First-principles data

Compound; Symmetry; Case; Method; Remark; Result
Ir3S2Te4; No. 12; -; SevenNet-l3i5 (machine-learned potential); -; energy of formation -0.27 eV per atom
Hg3Zn3SeTe5; Pm; neutral Hg-on-Zn antisite (site 2 of 3), 24-atom cell, from the pure elements; HSE06; doubtful: it includes the strain energy of another functional's geometry; defect formation energy 0.83 eV
FeCoSi; P-62m; (10-10) surface, 5.1 Å film; HISS; doubtful: it includes the strain energy of another functional's geometry; surface energy 2.13 J/m²
HfTa2Nb2C5; C2/m; -; MACE-MPA-0 (machine-learned potential); -; lowest optical phonon at the zone centre (negative if imaginary) 128.9 cm⁻¹
Be4O7Se; No. 146; -; MACE-MPA-0 (machine-learned potential); -; volume 9.3 Å³ per atom
AsIn6P4Sb; No. 5; neutral oxygen at an interstitial site, 36-atom cell; HSE06; -; "computed widest gap near the Fermi level 0.891 eV; computed gap between filled and empty levels 0.891 eV"
In3Yb; -; (111) thin film, about 8 Å thick; PBEsol; -; work function 3.67 eV
Al2Zr3; No. 136; (100) slab, 3.8 Å film; PET-OMat-S (machine-learned potential); -; surface energy 1.79 J/m²
CsCl-type CoSi; -; -; v2-sregTM; -; "density of states within about 0.4 eV of the Fermi level 0.573 states/eV per atom; spin polarisation near the Fermi level -59.71 %; largest spin moment on one atom 0.801 μB"
O3RuTi; No. 148; neutral missing oxygen atom, 40-atom cell; PBEsol; -; "computed widest gap near the Fermi level 0.218 eV; computed gap between filled and empty levels 0.218 eV"
AgAlHg2S4; No. 121; -; r2SCAN; -; "lattice constant a 5.836 Å; lattice constant c 11.06 Å"
Au4Ba2BiCa2Sb3; No. 8; -; SevenNet-0 (machine-learned potential); -; "transverse speed of sound in a polycrystal 1.196 km/s; elastic Debye temperature 130.0 K"